Computed values

EAM (force field) gives AlFe2Mo [I4/mmm, No. 139] (-4.5% biaxial strain in the (001) plane) a mean atomic volume of 13.4 Å³ per atom. r²SCAN gives In9La2Mg [P-3m1, No. 164] (-3% biaxial strain in the (0001) plane) a density of states within about 0.4 eV of the Fermi energy of 0.424 states/eV per atom, a strain-induced change in total energy of 19.19 meV per atom and an average in-plane stress (tensile positive) of -4.157 GPa.